With r2SCAN+D3(BJ), we obtain for GeBi6Te10 (R-3m) (-2.4% biaxial strain parallel to (0001)) an E_strained − E_unstrained of 9.103 meV/atom and a half-trace of the in-plane stress tensor (compression negative) of -1.821 GPa.

With SevenNet-l3i5 (machine-learned potential), we obtain for CoNi5 (P2/m) (+1% biaxial strain in the (100) plane) an E_strained − E_unstrained of 2.572 meV/atom and a half-trace of the in-plane stress tensor (compression negative) of 3.780 GPa.

Calculations on MoAu5 (P-62m) (+2% biaxial strain parallel to (0001)) with EAM (force field) yield an E_strained − E_unstrained of 8.168 meV/atom and a half-trace of the in-plane stress tensor (compression negative) of 3.613 GPa.

Calculations on Mo2SSe3 (P3m1) (-1.5% biaxial strain parallel to (0001)) with GFN1-xTB (tight binding) (remark: doubtful: it relaxed to a cell whose proportions differ from the given one's by over 8%) yield an E_strained − E_unstrained of 4.640 meV/atom and a half-trace of the in-plane stress tensor (compression negative) of -2.560 GPa.

Calculations on cubic perovskite strontium metasilicate ((001)-plane biaxial strain: -1.5%, cell clamped out of plane) with LDA yield an E_strained − E_unstrained of 7.781 meV/atom and a half-trace of the in-plane stress tensor (compression negative) of -8.942 GPa.

With MACE-MPA-0 (machine-learned potential), we obtain for WInO4 (Cmmm) (uniaxial strain ∥ [010]: +2%) (remark: doubtful: it relaxed to a cell whose proportions differ from the given one's by over 8%) an E_strained − E_unstrained of 3.225 meV/atom and an applied uniaxial stress (σ > 0 for tension) of 3.877 GPa.

With PET-OMat-S (machine-learned potential), we obtain for Pt3In2 (P6_3/mmc) (-3% [1-100] uniaxial strain, lateral dimensions fixed) an E_strained − E_unstrained of 14.19 meV/atom and an applied uniaxial stress (σ > 0 for tension) of -8.230 GPa.

With PET-OMAD-S (machine-learned potential), we obtain for lead zirconium oxide (P2_1/m) (+2.4% [010] uniaxial strain, lateral dimensions fixed) an E_strained − E_unstrained of 4.313 meV/atom and an applied uniaxial stress (σ > 0 for tension) of 3.969 GPa.

With SevenNet-0 (machine-learned potential), we obtain for YbNi2Ge2 (I4/mmm) (-1.5% uniaxial strain along [001]) an E_strained − E_unstrained of 0.664 meV/atom and an applied uniaxial stress (σ > 0 for tension) of -0.885 GPa.

Calculations on VNi5 (Cmmm) (uniaxial strain ∥ [001]: -3%) with MEAM (force field) (remark: doubtful: it relaxed to a cell whose proportions differ from the given one's by over 8%) yield an E_strained − E_unstrained of 12.62 meV/atom and an applied uniaxial stress (σ > 0 for tension) of -11.65 GPa.

With PET-OMat-S (machine-learned potential), we obtain for Sc3UCo6Ge2 (P3m1) (+1% biaxial strain parallel to (0001)) an E_strained − E_unstrained of 2.090 meV/atom and a half-trace of the in-plane stress tensor (compression negative) of 2.321 GPa.

With PBEsol, we obtain for calcium metagermanate wollastonite (P-1) ((001)-plane biaxial strain: +2.4%, cell clamped out of plane) an E_strained − E_unstrained of 9.259 meV/atom and a half-trace of the in-plane stress tensor (compression negative) of 4.434 GPa.

With PBEsol, we obtain for ZnIn2GeO6 (R3) (uniaxial strain ∥ [0001]: -0.8%) an E_strained − E_unstrained of 0.531 meV/atom and an applied uniaxial stress (σ > 0 for tension) of -1.343 GPa.

Calculations on C14H18Ag2Cl4N2 (C2/m) (-1.5% biaxial strain in the (001) plane) with rVV10 yield an E_strained − E_unstrained of 0.500 meV/atom and a half-trace of the in-plane stress tensor (compression negative) of -0.497 GPa.

With PET-MAD-S 1.6 (machine-learned potential), we obtain for Mg2Ag3PdAl4 (P1) (+2.4% [100] uniaxial strain, lateral dimensions fixed) (remark: doubtful) an E_strained − E_unstrained of 4.012 meV/atom and an applied uniaxial stress (σ > 0 for tension) of 3.025 GPa.

Calculations on In3GaAl4SbAs7 (Pm) (+2.4% biaxial strain parallel to (100)) with PBEsol yield an E_strained − E_unstrained of 8.998 meV/atom and a half-trace of the in-plane stress tensor (compression negative) of 2.307 GPa.

With PBEsol, we obtain for InGa3Sb3As (R3m) (-3% uniaxial strain along [11-20], other dimensions held) an E_strained − E_unstrained of 8.478 meV/atom and an applied uniaxial stress (σ > 0 for tension) of -3.177 GPa.

With SevenNet-l3i5 (machine-learned potential), we obtain for WNi7 (Fm-3m) (uniaxial strain ∥ [111]: +1.6%) an E_strained − E_unstrained of 2.883 meV/atom and an applied uniaxial stress (σ > 0 for tension) of 5.110 GPa.

With PET-OMat-S (machine-learned potential), we obtain for Ag7Cu (R-3m) (-3% biaxial strain in the (0001) plane, other dimensions held) an E_strained − E_unstrained of 22.45 meV/atom and a half-trace of the in-plane stress tensor (compression negative) of -7.763 GPa.

With r2SCAN+D3(BJ), we obtain for 21H-carborundum (-3% biaxial strain parallel to (0001)) an E_strained − E_unstrained of 39.00 meV/atom and a half-trace of the in-plane stress tensor (compression negative) of -21.56 GPa.

With PET-OMat-S (machine-learned potential), we obtain for SrCaPb (Pnma) (+3.6% shear strain between [010] and [001]) an E_strained − E_unstrained of 3.029 meV/atom and a shear stress of 0.739 GPa.

Calculations on La2Co4InGa3 (P-4m2) (+1% [001] uniaxial strain, lateral dimensions fixed) with MACE-MPA-0 (machine-learned potential) yield an E_strained − E_unstrained of 0.709 meV/atom and an applied uniaxial stress (σ > 0 for tension) of 1.228 GPa.

Calculations on rocksalt calcia (Fm-3m) (+2.4% [110] uniaxial strain, lateral dimensions fixed) with r2SCAN yield an E_strained − E_unstrained of 5.330 meV/atom and an applied uniaxial stress (σ > 0 for tension) of 5.048 GPa.

Calculations on γ-trititanium pentaoxide (under +1.5% shear between [010] and [100]) with r2SCAN yield an E_strained − E_unstrained of 0.641 meV/atom and a shear stress of 1.250 GPa.

Calculations on pseudobrookite Sc2TiO5 (+0.8% biaxial strain parallel to (001)) with MACE-MPA-0 (machine-learned potential) yield an E_strained − E_unstrained of 1.634 meV/atom and a half-trace of the in-plane stress tensor (compression negative) of 2.516 GPa.

With r2SCAN+D3(BJ), we obtain for ZrPt2S6 (C2/m) (uniaxial strain ∥ [010]: -1.5%) an E_strained − E_unstrained of 2.420 meV/atom and an applied uniaxial stress (σ > 0 for tension) of -2.544 GPa.

Calculations on Hg2GeTe4 (I-4) (-2% biaxial strain parallel to (100)) with PBEsol yield an E_strained − E_unstrained of 3.364 meV/atom and a half-trace of the in-plane stress tensor (compression negative) of -0.859 GPa.

With rVV10, we obtain for C11H17NO3 (P1) (uniaxial strain ∥ [001]: -1.5%) an E_strained − E_unstrained of 0.064 meV/atom and an applied uniaxial stress (σ > 0 for tension) of -0.259 GPa.

With LDA, we obtain for Sr5Ag (P4/mmm) ((100)-plane biaxial strain: +2%, cell clamped out of plane) (remark: doubtful) an E_strained − E_unstrained of 6.112 meV/atom.

Calculations on In4Al3NAs6 (R3m) (+3% biaxial strain parallel to (0001)) with r2SCAN yield an E_strained − E_unstrained of 18.30 meV/atom and a half-trace of the in-plane stress tensor (compression negative) of 3.921 GPa.

With PET-OMAD-S (machine-learned potential), we obtain for Pb5CdSeTe5 (P3m1) (-1.6% biaxial strain parallel to (0001)) an E_strained − E_unstrained of 2.394 meV/atom and a half-trace of the in-plane stress tensor (compression negative) of -0.775 GPa.

With EAM (force field), we obtain for PtPd2Al (Fmmm) (-1% uniaxial strain along [100]) (remark: doubtful) an E_strained − E_unstrained of 0.502 meV/atom and an applied uniaxial stress (σ > 0 for tension) of -1.044 GPa.